HfLi8O6 (R-3), +3% uniaxial strain along [0001], other dimensions held
functional: GGA-PBE
computed E_gap: 5.27 eV